First-principles data

Mo adatom on a freestanding 2H-MoSe2 monolayer by r2SCAN+rVV10 (remark: the same atoms are lower as another defect; not checked against measurements) -> formation energy when neutral (from bcc Mo) 5.02 eV, formation energy when neutral (Mo-rich) 5.02 eV, formation energy when neutral (Se-rich) 7.06 eV